First-principles data

- hydroxylated m-HfO$_2$($\bar{1}$11) with terminal and bridging OH coverages of 2.3 and 2.3 nm⁻², surface Hf atom (bonded to 6 O, and to Br of the adsorbate; 1.8 Å below the adsorbate-free surface's top heavy atom; one of 3 alike) beside reacted HfBr4 (split into Br3Hf (on Hf and O) and Br (on Hf)), at a coverage of 0.76/nm²: r2SCAN ΔSCF on r2SCAN+rVV10 geometries (remark: its lab check passed, but had no case like this; its calibration, in a metal, may not carry over; other products may be lower; less sure for a transition metal in a compound) Hf 4f7/2 BE (vs. E$_{vac}$ of the adsorbate-free surface, one-point calibration to experiment) 21.46 eV
- SiO$_2$(101) (α-cristobalite, single SiOH: 4.9 nm⁻²), Hf atom (in C7H12HfNS; bonded to N, 5 C and S, and to O of the surface) of the adsorbed product of the step O-Hf(C5H5)(NMe2)2* + H2S → O-Hf(C5H5)(NMe2)(SH)* + HNMe2 (earlier: HfCp(NMe2)3 binds at O-H and loses NMe2 as HNMe2), at a coverage of 0.61/nm²: HSE06 ΔSCF on r2SCAN+rVV10 geometries (remark: its lab check passed, but had no case like this; its calibration, in a metal, may not carry over; the product may have lower forms; less sure for a transition metal in a compound) Hf 4f7/2 BE (vs. E$_{vac}$ of the adsorbate-free surface, one-point calibration to experiment) 21.62 eV
- bare β-Si3N4(10-10), Hf atom (in Cl2Hf; bonded to 2 Cl, and to 3 N of the surface) of reacted HfCl4 (split into Cl2Hf (on N and Si) and 2 × Cl (on Si)), coverage 0.76 per nm²: HSE06 ΔSCF on r2SCAN+rVV10 geometries (remark: its lab check passed, but had no case like this; its calibration, in a metal, may not carry over; other products may be lower; less sure, as electrons probably drifted into a level that the hole pulls down; less sure for a transition metal in a compound) Hf 4f7/2 BE (vs. E$_{vac}$ of the adsorbate-free surface, one-point calibration to experiment) 23.00 eV
- Si(100)-(2×1) with two Cl atoms per dimer, one at each end, Hf atom (in HfI3; bonded to 3 I, and to Cl of the surface) of reacted HfI4 (split into ClHfI3 (with Cl from the slab, with no bond to the surface) and I (on Si)), at a coverage of 0.85/nm²: HSE06 ΔSCF on r2SCAN+rVV10 geometries (remark: its lab check passed, but had no case like this; its calibration, in a metal, may not carry over; other products may be lower; less sure for a transition metal in a compound) Hf 4f7/2 BE (vs. E$_{vac}$ of the adsorbate-free surface, one-point calibration to experiment) 22.60 eV